[M06-HF] MgP4 (P21/c), at 7.5 GPa: calculated lowest direct bandgap = 4.984 eV
[HSE06] TaWNb2P4 (Fmm2): average volume per atom = 15.3 Å^3/atom
[MS0] Ti6P (P-31m): N(E) within ~0.2 eV of EF = 0.592 states/eV per atom
[RPA@r2SCAN] Sr2CN2F2 (P-3m1): E_form = -2.29 eV per atom
[HSE06] HfNb2VC4 (I4/mmm): calculated Eg = 0.00 eV
[SCAN] CaZnOTe (P63mc) (remark: doubtful: it includes the strain energy of another functional's geometry): E_form = -1.76 eV per atom
[r2SCAN+D3(BJ)] 4H-SnS2, -3.6% uniaxial strain along [11-20], other dimensions held: elastic strain energy = 14.16 meV/atom, uniaxial tensile stress (negative in compression) = -5.631 GPa
[vdW-DF2] IrRhHgGa (F-43m) (remark: without LO-TO splitting): highest phonon wavenumber at q = 0 (without LO–TO splitting) = 153 cm-1
[PBEsol] Cs3RbCu2P2 (Pm), -2.4% biaxial strain in the (100) plane (remark: without LO-TO splitting): highest phonon wavenumber at q = 0 (without LO–TO splitting) = 349 cm-1
[PET-OMat-S (machine-learned potential)] Ni2VSi3 (P-4m2): average volume per atom = 13.5 Å^3/atom
[vdW-DF-cx] B2 CoAl, +2.4% shear strain between [110] and [001]: min. optical phonon freq. at Γ (imag. as negative) = 321.7 cm-1
[PBEsol] ScRhS (F-43m): average volume per atom = 16.7 Å^3/atom
[PBEsol+DMFT] Ni2Ga2Al (P-3m1), +1% biaxial strain in the (0001) plane: maximum dynamically screened moment of a d shell in the paramagnetic state = 0.029 Bohr magnetons, maximum short-time (τ = 0) d-shell moment = 0.957 Bohr magnetons, QP mass enhancement = 1.130
[r2SCAN] RuCo5 (Cmmm): E_form = 0.06 eV per atom
[LDA] CsKOsO4 (I-4): conduction-band effective mass = 3.04 mₑ
[HSE06] TaW2ReP4 (P-6m2) (remark: doubtful: it includes the strain energy of another functional's geometry): E_form = -0.54 eV per atom
[HSE12s] VW2NbC4 (Cmmm): N(E) within ~0.2 eV of EF = 0.381 states/eV per atom
[PBEsol] K4SiCN4 (C2/m): ΘD (elastic) = 288.7 K
[r2SCAN] PtNiCu6 (P4/mmm): average volume per atom = 11.8 Å^3/atom
[optB88-vdW] SnZr2S2Se4 (C2): E_form = -1.15 eV per atom
[r2SCAN] Rb3AgF4 (Immm): conduction-band effective mass = 0.69 mₑ
[PBEsol] L10 PtPd: N(E) within ~0.4 eV of EF = 1.197 states/eV per atom, highest Γ-point phonon frequency of the simulation cell = 209.6 cm-1
[SOGGA] Ba2OsBiO6 (R-3) (remark: not the ground state): net spin moment = 0.30 μB per atom
[r2SCAN] PbCd2ZnSe4 (Pm), +2.4% biaxial strain in the (001) plane (remark: without LO-TO splitting): highest phonon wavenumber at q = 0 (without LO–TO splitting) = 214 cm-1
[r2SCAN] MgCdHgZnS4 (Pm): average volume per atom = 23.3 Å^3/atom
[HSE06] Sr3N2 (C2/m): calculated Eg = 1.59 eV
[r2SCAN+D3(BJ)] HfSnPt2Se8 (P2/m), -2.4% uniaxial strain along [100]: elastic strain energy = 4.356 meV/atom, uniaxial tensile stress (negative in compression) = -2.414 GPa
[HISS] CaCu2SiS4 (I-42m): calculated lowest direct bandgap = 3.651 eV
[PET-OMat-S (machine-learned potential)] ScPdGa (P-6m2): GH = 34.49 GPa, E_Hill = 92.34 GPa, elastic stiffness coefficient c11 = 189.8 GPa, elastic stiffness coefficient c12 = 117.5 GPa, elastic stiffness coefficient c13 = 59.29 GPa, elastic stiffness coefficient c33 = 95.70 GPa
[r2SCAN] ordered Ba0.5Sr1.5Zn (P4mm) (remark: without LO-TO splitting): highest phonon wavenumber at q = 0 (without LO–TO splitting) = 113 cm-1
[PBEsol] TaNbAsSb (Pmm2) (remark: without LO-TO splitting): highest phonon wavenumber at q = 0 (without LO–TO splitting) = 258 cm-1
[PBEsol] TaFeAuAl (F-43m) (remark: not the ground state): average volume per atom = 15.0 Å^3/atom